We ran DFT (r2SCAN) on YHg [Pm-3m] and found that its dν/dP of the highest-wavenumber mode is 3.7 cm-1/GPa, its −∂ln ν/∂ln V for the topmost phonon mode is 2.80, its minimum mode Grüneisen parameter for frequencies at or above 50 cm-1 is 2.8 and its bulk modulus B is 73 GPa.